Calculated properties

| compound | symmetry | theory | cell volume per atom [Å³ per atom] |
|---|---|---|---|
| Pb3ZnSnS5 | R3m | MACE-MPA-0 (machine-learned potential) | 25 |
| ZrTaPt8 | Cmmm | DFT (PBEsol) | 16 |